compound, space group, theory, result
Fe₇Pt₈Co, "Cmmm, no. 65", SevenNet-0 (machine-learned potential), V/N 13.9 Å³ per atom
Sn₃SiO₈, "P2/m, no. 10", r2SCAN, hole eff. mass (directional harmonic avg.) 1.620 m_e